First-principles data

Within r2SCAN, Sc5N4 [R-3m] is found to have a crystal elongation from the Wulff construction of 1, a flatness of the minimum-surface-energy crystal shape of 1.05, a Wulff-shape surface energy Σγ_hkl A_hkl/ΣA_hkl of 1.366 J m⁻² and an energy of formation for a particle 5 nanometres in size of -1.782 eV/atom.

intermetallic Ba3Zn2Al [C2/c, monoclinic] was studied in r2SCAN, where its magnetic moment equals 0.00 μB per atom.

Within r2SCAN, CuNi9O10 (copper nickel oxide) [P-1, triclinic] is found to have a crystal elongation from the Wulff construction of 1.02, a flatness of the minimum-surface-energy crystal shape of 1.04, a Wulff area fraction of the main facet family of 34.5 %, a Wulff-shape surface energy Σγ_hkl A_hkl/ΣA_hkl of 1.04 J m⁻², an energy of formation for a particle 5 nanometres in size of -1.017 eV/atom and a particle sphericity from the Wulff construction of 0.81.

The (10-13) facet of Ta4MoC4 (tantalum molybdenum carbide) [P3m1, trigonal] was studied in RPBE, where its RPBE ΔE_ads(*H) equals -0.84 eV.

Within r2SCAN+rVV10, BiMg2FeO6 [R3] is found to have a cell volume per atom of 11.1 Å³ per atom.

Within r2SCAN, LaPd3Te4 (lanthanum palladium telluride) [Pm-3n, cubic] is found to have a cell volume per atom of 27.1 Å³ per atom.

Within r2SCAN, intermetallic La5Ni6In11 [Cmmm, orthorhombic] is found to have a magnetic moment of 0.00 μB per atom.

Lu2W3O12 [Pbcn] (compare: mixture) was studied in RPBE, where its V0 (RPBE) equals 21.47 Å³ per atom and its E_form (GGA-RPBE) equals -2.610 eV/atom.